With r²SCAN, we obtain for KSc2BiO6 (R3) (at 8 GPa) an average volume per atom of 12.8 Å³ per atom.
With WC, we obtain for scheelite-type SrWO4 an average volume per atom of 14.4 Å³ per atom.
With r²SCAN, we obtain for Li2AuSi (F-43m) an average volume per atom of 13.8 Å³ per atom.
With optPBE-vdW, we obtain for PtPdIn (C2/m) an average volume per atom of 17.3 Å³ per atom.
With HSEsol, we obtain for Hf2Mn3Ir (R-3m) (-1% biaxial strain in the (11-20) plane) (remark: not the ground state) an average volume per atom of 16.1 Å³ per atom.
With r²SCAN, we obtain for CaGeN (P4/nmm) (+2% uniaxial strain along [001]) an average volume per atom of 16.1 Å³ per atom.
With rev-vdW-DF2, we obtain for CaLa2AgAl3Ge2 (Amm2) an average volume per atom of 23.1 Å³ per atom.
With MS1, we obtain for ZrTi2Si6 (C222) an average volume per atom of 15.0 Å³ per atom.
With PET-OMAD-S (machine-learned potential), we obtain for Ga3AlP3As (Cm) an average volume per atom of 20.8 Å³ per atom.
With MACE-MPA-0 (machine-learned potential), we obtain for V4Ir (C2/m) an average volume per atom of 13.7 Å³ per atom.
With GGA-PBEsol, we obtain for LaZrSi (P4/nmm) an average volume per atom of 23.9 Å³ per atom.
Calculations on Mo2O3 (R-3c) (+0.5% uniaxial strain along [11-20]) with PET-MAD-S 1.6 (machine-learned potential) yield an average volume per atom of 10.4 Å³ per atom.